DFT results

compound, space group, system, theory, result
Ru3B, Cmcm, "(1 1 0) slab, slab thickness = 13.3 Å", r2SCAN+D3(BJ)-ATM+SOC, density of states within about 0.2 eV of the Fermi level 0.902 states/eV per atom
M-TaYO4, C2/c, "Cr atom occupying an Y lattice site (Cr_Y), 1 in every 4 substituted", MS0, net spin moment of the cell 3 μB; largest spin moment on one atom 2.818 μB
Ni5Ti, Cmmm, "(0 1 0) slab, slab thickness = 10.5 Å", PBEsol, work function 4.71 eV
NiPt2Ti3Ge3, P3m1, "neutral missing Ti atom (V_Ti) (next to 6 Ge, 3 Ni and 1 Pt), 36 atoms per supercell, pure elements as reference", r2SCAN+rVV10+SOC, formation energy 4.81 eV
CoLiC4O4, P-43m, -, HSE06, computed widest gap near the Fermi level 5.422 eV; computed gap between filled and empty levels 5.422 eV
Pd10Pb2BiSb, I4/mmm, -, r2SCAN, formation energy -0.30 eV per atom
BiPtBaO6, P312, "neutral H at an interstitial site (H_i), cell size N_atoms = 27", optB86b-vdW, density of states within about 0.4 eV of the Fermi level 0.559 states/eV per atom
Ir, I4/mmm, "substitutional As (As_Ir), 1 in every 36 substituted", LDA, density of states within about 0.4 eV of the Fermi level 0.974 states/eV per atom